Calculated properties

- monoclinic Ca₂Zn(PO₄)₂ (space group No. 12): r2SCAN calculated band gap E_g 4.4 eV
- orthorhombic Y₂CrSbO₇ (space group No. 74): r²SCAN+U enthalpy of formation -3.0 eV/atom
- orthorhombic CaLaCd₄ (space group No. 44): r2SCAN bulk elastic modulus 47 GPa
- calcium-ferrite-type CaGa₂O₄ (space group No. 62), Ga-on-Ca antisite: the study of a defect in HSE06 (with r²SCAN's lattice and size correction) E_C − E_D (HSE06) 1.01 eV, HSE06 acceptor ionisation energy of the defect, measured from the top of the valence band 4.08 eV, HSE06 depth of the defect's deepest level from the nearer band edge 1.01 eV
- orthorhombic Er₇Ni₂Te₂(010) surface (space group No. 44), no spin: r²SCAN+rVV10 surface energy σ 1.1 J/m²
- hexagonal LaCu₂Ga₃ (space group No. 191), H interstitial: r2SCAN H binding energy (one added atom) -0.50 eV, volume occupied by a single inserted H atom 3.6 Å^3, change in total magnetization of the cell upon insertion of one H atom 0.00 μB
- tetragonal Y₅CS₄ (space group No. 87): PBEsol surface energy γ of the lowest-energy face in its most stable termination 0.74 J/m², work function of the most stable termination of the lowest-energy surface 2.49 eV
- orthorhombic AgCd₂AlS₄ (space group No. 31): r²SCAN+rVV10 theoretical density 4.40 g/cm³, formation energy ΔE_cp relative to the most competing phases -2 meV/atom, cohesive energy of the solid 3.58 eV/atom
- monoclinic Ca₇Mg₄AuO₁₂ (space group No. 8): PBE0 volume 12 Å^3/atom
- monoclinic Li₄MgHg(013) surface (space group No. 11): r2SCAN surface energy σ 0.7 J/m²
- Mg2CdZnO4 (space group I-42m): r2SCAN bulk elastic modulus 125 GPa
- CoNi3Si8 (space group Pm-3m): r2SCAN volume 13 Å^3/atom
- monoclinic Cu₂MgIn₂S₅ (space group No. 8): HSE06 calculated band gap E_g 1.3 eV
- monoclinic MgAl(HAsO₄)(AsO₄)·2H₂O (space group No. 4): HSE06 calculated E_g^dir 5.78 eV
- tetragonal Ti₄AlSi₇ (space group No. 119): r2SCAN volume 14 Å^3/atom
- tetragonal Sr₆Bi₃O₂ (space group No. 139): r²SCAN+rVV10 magnetic moment 0.0 μ_B/atom